First-principles data

PET-MAD-S 1.6 (machine-learned potential) run on WC-type NbN(112̄0), 7.3 Å thick layer finished: surface energy = 3.31 J/m2
DFT (PBE) run on sodium silicide (NaSi) (space group C2/c), Si-site Ge (site 1 of 2), 1 out of 16 (remark: doubtful: it includes the strain energy of another functional's geometry) finished: substitution energy = -0.21 eV
LAK run on ordered Ga₀.₅Al₀.₅P(112̄0) (space group P3m1), 3.9 Å thick layer (remark: doubtful: it includes the strain energy of another functional's geometry) finished: surface energy = 0.73 J/m2
DFT (PBE) run on NiAs-type ScTe finished: density of states within about 0.2 eV of the Fermi level = 0.768 states/eV per atom, mean Fermi velocity = 3.454 10⁵ m/s
DFT (PBEsol) run on MoCo3 (space group Pm-3m), (111) surface, 6.1 Å film finished: surface energy = 2.95 J/m2
PBE+D3(BJ) run on SbSeI (space group Pnma), neutral interstitial I, 24-site supercell, all Δμ = 0 relative to the elemental phases finished: formation energy = 2.17 eV
PBE0@PBE run on Li₄NH, (001)-oriented slab, thickness ≈ 10 Å finished: calculated smallest direct gap = 2.771 eV
DFT-LDA run on In3Ga2AlAs6 (space group P3m1), Te substituting for As (site 6 of 6), 1 in 18 (remark: doubtful: it includes the strain energy of another functional's geometry) finished: substitution energy = 0.57 eV
DFT (PBEsol) run on Al₃GaN₃As (space group Amm2) finished: lattice constant a = 3.258 Å, lattice constant b = 6.829 Å, lattice constant c = 9.440 Å, density = 4.231 g/cm³, mean distance to the nearest neighbour = 1.996 Å, mean distance from Al to its 3 nearest neighbours = 1.974 Å
r2SCAN meta-GGA run on Al₅Ga₃As₄Sb₄ (space group Pm) finished: electron effective mass = 0.09 m_e
DFT (PBEsol) run on TiP-type ZrAs, neutral As vacancy (site 2 of 2), supercell of 32 atoms finished: density of states within about 0.4 eV of the Fermi level = 0.402 states/eV per atom
r2SCAN+D3(BJ)-ATM run on yttrium scandium indium nitride (Y₂ScInN₄) (space group C2/m), (010)-oriented surface, 5.0 Å thick layer finished: electron affinity = 3.05 eV